Simulation summary

formula  symmetry  theory  calculated minimum direct band gap [eV]  calculated band-gap energy (incl. SOC) [eV]
monoclinic InB$_{3}$O$_{6}$  C2, No. 5  HSE06 hybrid DFT  5.59  5.28